NiPd6Ag (P4/mmm) / r2SCAN meta-GGA / volume 14.8 A^3/atom
CeAgSn (P63mc) / r2SCAN meta-GGA / volume 25.9 A^3/atom
Ba2SnBi4 (I4/mmm) / r2SCAN+rVV10 / volume 36.3 A^3/atom
Ba2BiPaO6 (Fm-3m) / r2SCAN meta-GGA / volume 17.9 A^3/atom